First-principles data

Within PBEsol, a neutral In-on-Sb antisite in InAu2Sb (P-6m2) (32-atom cell) is found to have a density of electronic states g(E) within roughly 0.4 eV on either side of the Fermi level of 0.313 states/eV per atom.